DFT results

With r²SCAN+rVV10, we obtain for the reaction Ge-S + HBr → Ge-Br + H-S of one molecule with one Ge-S bond in vitreous GeS2 (representative scissile bond of 2.27 Å, attacked Ge center 4-fold coordinated by S, departing S 2-fold by Ge with a bond angle of 82°) (remark: a learned potential made the glass; rough, as the saddle's unstable mode wasn't resolved) a zero-point correction to the transition-state energy (relative to the free gas and the empty glass) of 0.06 eV.
With r²SCAN+rVV10, we obtain for the reaction Ge-Se + HF → Ge-F + H-Se of one molecule with one Ge-Se bond in vitreous GeSe2 (representative scissile bond of 2.41 Å, attacked Ge center 4-fold coordinated by Se, departing Se 2-fold by Ge with a bond angle of 103°) (remark: a learned potential made the glass; rough, as the saddle's unstable mode wasn't resolved; includes a lasting rearrangement of the glass; a higher saddle may lie on the way) a zero-point correction to the transition-state energy (relative to the free gas and the empty glass) of -0.01 eV.
With r²SCAN+rVV10, we obtain for the reaction Si-O + CH3OH → Si-OCH3 + H-O of one molecule with one Si-O bond in amorphous SiO2 with one OH group to six Si (modelled as Si36O75H6) (at one 1.63 Å bond picked for a low transition state, with the attacked Si bonded to 4 O, and the leaving O to 2 Si at an angle of 136° to the bond) (remark: the glass is a bond-switching model) a zero-point correction to the transition-state energy (relative to the free gas and the empty glass) of -0.03 eV and a zero-point correction to the reaction energy (from the free gas and the empty glass) of 0.05 eV.
Calculations on the reaction Zn-O + NH3 → Zn-NH2 + H-O of one molecule with one Zn-O bond in vitreous InGaZnO4 (at one 1.95 Å bond picked for a low transition state and for a low product, with the attacked Zn bonded to 4 O, and the leaving O to 2 Zn, 1 Ga and 1 In at angles of 90°, 104° and 157° to the bond) with r²SCAN+rVV10 (remark: a learned potential made the glass; other bonds change too; rough, as the saddle's unstable mode wasn't resolved; the attacked bond doesn't fully break; a higher saddle may lie on the way) yield a zero-point correction to the transition-state energy (relative to the free gas and the empty glass) of 0.09 eV.
Calculations on the etch step (*Si)SiCl3 + Br(g) → *Si• + SiBrCl3(g) (Br• breaking the last Si-Si back bond; once the site has reacted with 2 Cl2) on mono-Cl-terminated Si(100)-(2×1) (one Cl bonded to each dimer atom) (1.18 nm² surface cell) with r²SCAN+rVV10 (remark: includes the strain of a crowded layer; without the halogen atom's spin-orbit coupling) yield a zero-point correction to the transition-state energy (relative to the separated reactants) of -0.01 eV, a zero-point correction to the adsorption energy before reaction of 0.01 eV and a zero-point correction to the reaction energy (from the separated reactants to the separated products) of 0.01 eV.